With r2SCAN, we obtain for rock-salt GeC (space group Fm-3m) a density of states within about 0.2 eV of the Fermi level of 0.387 states/eV per atom and a mean Fermi velocity of 7.165 10⁵ m/s. Calculations on VNiP (space group F-43m) with PBEsol yield a density of states within about 0.2 eV of the Fermi level of 0.882 states/eV per atom, a mean Fermi velocity of 1.838 10⁵ m/s, a spin polarisation near the Fermi level of 57.31 %, a shear modulus (Hill average) of 38.59 GPa, a Young's modulus (Hill average) of 108.0 GPa and an elastic constant C11 of 221.6 GPa. Calculations on Li8S (space group Immm) with TPSS yield a density of states within about 0.2 eV of the Fermi level of 0.340 states/eV per atom. Calculations on a freestanding sheet of LaNbSe6 with PBE yield a density of states within about 0.2 eV of the Fermi level of 0.408 states/eV per atom. Calculations on LuCu2Li (space group Fm-3m) with PBEsol yield a density of states within about 0.2 eV of the Fermi level of 0.675 states/eV per atom, a mean Fermi velocity of 5.437 10⁵ m/s, a shear modulus (Hill average) of 3.08 GPa, a Young's modulus (Hill average) of 9.12 GPa, an elastic constant C11 of 79.00 GPa and an elastic constant C12 of 65.13 GPa. With PBEsol, we obtain for WPb2 (space group P6_222) ((0001) in-plane biaxial strain of -1%) a density of states within about 0.2 eV of the Fermi level of 0.595 states/eV per atom, an energy relative to the unstrained cell of 1.809 meV/atom and a mean in-plane stress, positive in tension of -1.564 GPa. With r2SCAN, we obtain for WVS2Te2 (space group P-6m2) a density of states within about 0.2 eV of the Fermi level of 0.269 states/eV per atom, a spin polarisation near the Fermi level of -80.97 % and a largest spin moment on one atom of 0.965 μB. With PBEsol, we obtain for HfTiN (space group Pmn21) (remark: doubtful: the average over energy may be far from the value at the Fermi level itself, and can even change the other way) a density of states within about 0.2 eV of the Fermi level of 0.466 states/eV per atom. Calculations on ZrNb3Al2C2 (space group P3m1) (6 GPa) with LDA yield a density of states within about 0.2 eV of the Fermi level of 0.385 states/eV per atom. Calculations on LuAuGe (space group P63mc) (on the lattice of ScAuGe) with PBEsol (remark: doubtful) yield a density of states within about 0.2 eV of the Fermi level of 0.154 states/eV per atom. Calculations on O3-NaVS2 (space group R-3m) with PBE (remark: not the ground state) yield a density of states within about 0.2 eV of the Fermi level of 1.037 states/eV per atom, a mean Fermi velocity of 0.808 10⁵ m/s, a spin polarisation near the Fermi level of 99.86 % and a largest spin moment on one atom of 1.787 μB. Calculations on PdAuAg6 (space group P4/mmm) (uniaxial strain ∥ [001]: -3%) with rVV10 yield a density of states within about 0.2 eV of the Fermi level of 0.235 states/eV per atom.